First-principles data

We ran DFT (r2SCAN) on Ca2CoReO6 (No. 14) and found that its mean spins with what they induce (Co) is 2.82 μB and its mean spins with what they induce (Re) is 0.82 μB.